Calculated properties

| crystal | functional | remark | E$_{form}$ (neutral, Mo-rich, α-B reservoir) [eV] | E$_{form}$ (neutral, S-rich, α-B reservoir) [eV] |
|---|---|---|---|---|
| B on S's site in free-standing monolayer 2H-MoS2 | rev-vdW-DF2 | a lower bound, as the guest's own compounds aren't counted; not checked against measurements | 2.67 | 4.01 |